DFT results

hexagonal cadmium(II) selenide | DFT-PBE (remark: the highest polar mode's) | zone-center TO phonon frequency 157 cm-1; vs experimental value: zone-centre TO phonon 172 cm⁻¹ (wurtzite, single crystal, E1)